Calculated properties

With LDA, we obtain for BaIrPtO<sub>6</sub> (P312, No. 149) ((0001)-plane biaxial strain: +1%, cell clamped out of plane) a density of electronic states g(E) within roughly 0.2 eV on either side of the Fermi level of 0.798 states/eV per atom, a spin polarization P close to the Fermi level of 6.25 % and a max. atomic spin moment m<sub>s</sub> of 0.400 Bohr magnetons.
With r2SCAN, we obtain for In<sub>3</sub>Sn<sub>4</sub> (C2/m, No. 12) a density of electronic states g(E) within roughly 0.2 eV on either side of the Fermi level of 0.513 states/eV per atom.
With PBEsol, we obtain for Lu<sub>6</sub>CN<sub>2</sub> (C2/m, No. 12) a density of electronic states g(E) within roughly 0.2 eV on either side of the Fermi level of 0.563 states/eV per atom, a G<sub>VRH</sub> of 54.62 GPa, a Hill-averaged Young's modulus of 136.9 GPa, a VRH Poisson's ratio of 0.253, a longitudinal sound velocity v<sub>l</sub> (polycrystalline) of 3.908 km/s and a polycrystalline transverse sound velocity of 2.247 km/s.
Calculations on LiMgPt3Si (R3m) with r2SCAN yield a density of electronic states g(E) within roughly 0.2 eV on either side of the Fermi level of 0.308 states/eV per atom.